Computed values

At the PET-MAD-S 1.6+D3(BJ) (machine-learned potential) level, 21R-SiC in R3m (+6.75% shear strain between [1-100] and [11-20]) shows an energy relative to the unstrained structure of 25.50 meV per atom and a shearing stress of 12.05 GPa.
At the r2SCAN+D3(BJ) level, C6Al2Cl10N2S4 in P-1 (+2% uniaxial strain along [001], other dimensions held) shows an energy relative to the unstrained structure of 0.592 meV per atom and a uniaxial stress (tension positive) of 0.418 GPa.
At the PET-MAD-S 1.6 (machine-learned potential) level, Be₂Hf in No. 191 (+2.25% uniaxial strain along [11-20], other dimensions held) shows an energy relative to the unstrained structure of 4.133 meV per atom and a uniaxial stress (tension positive) of 4.520 GPa.
At the PET-MAD-S 1.6 (machine-learned potential) level, BaOsGeO₆ in No. 149 (+2.4% shear strain between [1-100] and [11-20]) shows an energy relative to the unstrained structure of 0.906 meV per atom and a shearing stress of 0.793 GPa.
At the r²SCAN level, PbCd₄Se₅ in No. 44 (-4.5% uniaxial strain along [001], other dimensions held) shows an energy relative to the unstrained structure of 11.20 meV per atom and a uniaxial stress (tension positive) of -2.394 GPa.
At the PET-OMat-S (machine-learned potential) level, Sc₃Cd₂In in No. 123 (+2.4% biaxial strain in the (100) plane) shows an energy relative to the unstrained structure of 4.488 meV per atom and a mean in-plane stress σ∥ (positive = tensile) of 1.369 GPa.
According to rev-vdW-DF2, SnGe₃Se₂Te₂ in No. 6 (+4.5% shear strain between [010] and [001]) has an energy relative to the unstrained structure of 2.115 meV per atom and a shearing stress of 0.418 GPa.
According to PET-OMat-S (machine-learned potential), KV₂S₂O in No. 123 (+1.6% biaxial strain in the (001) plane) has an energy relative to the unstrained structure of 6.509 meV per atom and a mean in-plane stress σ∥ (positive = tensile) of 3.325 GPa.